DFT results

rutile germanium dioxide, point defect Mn_{Ge}, charge 0, spin 3/2, about D2h symmetry, nucleus: Ge with 6 O at 1.87 to 1.91 Å, 3.43 Å from the atom with the most spin, mean of 4 alike by DD-PBE0 on HSE06 geometries => ⁷³Ge quadrupolar coupling constant 17.8 MHz, N↑ − N↓ in the atom's Voronoi cell 0.002 electrons